DFT results

PBEsol gives the Cu2AsBr(11-20) surface (P3m1) (7.1 Å film) an ionization energy of 4.49 eV.
PBE gives a Mg-for-Al substitution in In2GaAlO6 (R3) (1 in 4) a lattice constant a of 5.307 Å, a lattice constant c of 14.05 Å, a mean distance from the doped site to its 6 nearest neighbours of 2.106 Å and a change in volume per atom of 1.412 %.
PET-MAD-S 1.6 (machine-learned potential) predicts that Pb2Si3Ge5 (C2) has a bulk modulus of 61 GPa.
PBEsol gives the (010) surface of SnSiO4 (Cmmm) (9.7 Å film) an electron affinity of 5.71 eV.